Calculated properties

In experiments on unstrained Cl2Pb (orthorhombic, Pnma), the band gap is 4.88 eV (298 K). When orthorhombic Cl₂Pb (+1.6% uniaxial strain along [100], other dimensions held) is calculated with HSE06@PBE, the calculated smallest direct gap is 4.997 eV.
We ran GGA-PBEsol on AlIn₂O₆Sc (R3) and found that its lattice constant a is 5.275 Å, its lattice constant c is 13.99 Å, its density is 5.876 g/cm³, its mean distance to the nearest neighbour is 1.985 Å, its shortest distance from In to its first shell of neighbours is 2.113 Å and its longest distance from In to its first shell of neighbours is 2.293 Å.
When MoNiTiW (F4̄3m) is calculated with PW91, the calculated band gap is 0.00 eV.
We ran GFN1-xTB (tight binding) on ordered GaP₀.₈₇₅As₀.₁₂₅ (Cm) and found that its volume is 23.8 Å³ per atom.